Calculated properties

When the (01-12) surface of TlLuSe2 (R-3m) (ending in Se over TlLu, from the bulk band edges) is calculated with r2SCAN+rVV10, the CBM depth below vacuum is 3.95 eV.

When the (101) facet of Ca3 Mn2 O6 (No. 139) (MnO termination above O, from the bulk band edges) is calculated with r2SCAN+U, the CBM depth below vacuum is 2.86 eV.

When a scandium self-interstitial (Scᵢ) in In1 S6 Sc3 (No. 146) is calculated with r2SCAN with HSE06 band edges (remark: further charges may be stable), the (3+/2+) thermodynamic transition level above the valence band edge is 1.57 eV, the (3+/2+) thermodynamic transition level below the conduction band edge is 0.83 eV, the (2+/+) thermodynamic transition level above the valence band edge is 1.69 eV and the (2+/+) thermodynamic transition level below the conduction band edge is 0.71 eV.

We ran HSE06 on the (110) surface of C20H12Cd3N14S6 (P-1) (ending in S (out of CS) over C (out of CS) and CdCN, from the bulk band edges) and found that its ionisation energy is 6.99 eV.